Computed values

| Crystal | Space group | Case | Method | Result |
|---|---|---|---|---|
| Sr2MgZnN | P4/mmm | - | HSE12 | V/N 24.2 Å³/atom |
| Pb2Bi2S5 | - | sheet | rev-vdW-DF2 | ionization potential 6.37 eV |
| monoclinic MnPtSe<sub>2</sub>S<sub>2</sub> | P2/m | 4/4 superlattice | r²SCAN+rVV10 | ρ 6.490 g/cm3; average nearest-neighbour interatomic distance 2.422 Å; length of lattice vector a 6.116 Å; b lattice parameter 3.559 Å; cell parameter along the c axis 22.20 Å; ∠(a, c) of the conventional cell 90.59 deg |
| tetragonal Sc<sub>4</sub>Hf<sub>2</sub>TlIn | P4/mmm | 1/1 superlattice | HISS | V/N 23.2 Å³/atom |